DFT results

Task: estimate the HISS result for interstitial Ti in monoclinic HfO2 (P21/c) (net spin 0 μB at charge 0 and 1 μB at charge -1) (remark: the spin is unsure).
Answer: mass-weighted displacement ΔQ between charge states 0 and -1 4.67 amu^½ Å and largest shift in atomic position between the relaxed 0 and -1 charge states 0.48 Å

Task: estimate the HISS result for F_C in cubic C (#227) (total magnetic moment 2 μB for q = -1 and 1 μB for q = -2).
Answer: mass-weighted displacement ΔQ between charge states -1 and -2 0.74 amu^½ Å and largest shift in atomic position between the relaxed -1 and -2 charge states 0.15 Å